Calculated properties

- hexagonal La2O3 in P-3m1, H–O defect pair (H_i–O_i), 0 charge state, S = 1/2, symmetry close to Cs: DD-PBE0 on HSE06 geometries (remark: this charge is never the stable one) total hydrogen spin population 0.01 electrons, total lanthanum spin population 0.02 electrons, total oxygen spin population 0.97 electrons
- hafnon (HfSiO4), vacancy–H defect pair (V_Hf–H_i), spin-1/2 center with charge 0 and roughly C1 symmetry: HSE06 hybrid DFT (remark: this charge is never the stable one) total hydrogen spin population 0.00 electrons, total hafnium spin population -0.01 electrons, total oxygen spin population 1.01 electrons, total silicon spin population -0.01 electrons
- bixbyite In2O3, H–O defect pair (H_i–O_i), spin-1/2 center with charge 0 and roughly C1 symmetry: r2SCAN on HSE06 geometries (remark: this charge is never the stable one) total hydrogen spin population 0.00 electrons, total indium spin population -0.02 electrons, total oxygen spin population 1.02 electrons
- sinoite (Si2N2O), N–H defect pair (N_O–H_i), +1 charge state, S = 1/2, symmetry close to Cs: r2SCAN on HSE06 geometries total hydrogen spin population 0.02 electrons, total nitrogen spin population 0.96 electrons, total oxygen spin population 0.05 electrons, total silicon spin population -0.03 electrons